Simulation summary

We ran r²SCAN molecular dynamics on the recoil ejection of Cl from the surface of (100) germanium substrate, originally bare with buckled dimers in a p(2×2) pattern, that has taken up 4.7 × 10¹⁴ HCl/cm² (Cl recoil perpendicular to and away from the surface, outermost site, 1 Cl–Ge surface bond, cell area 1.28 nm², 0 K) (remark: not checked against measurements) and found that its outward kinetic energy left to the Cl once it has escaped (estimated after a recoil of 4.224 eV) is 0.19 eV and its outward kinetic energy left to the Cl once it has escaped (estimated after a recoil of 5.473 eV) is 1.52 eV.